| Compound | Symmetry | Theory | Resistivity times mean free path along worst axis [×10⁻¹⁶ Ω m²] |
|---|---|---|---|
| Mg5InBi4 | C2/m, #12 | r²SCAN+rVV10 | 304 |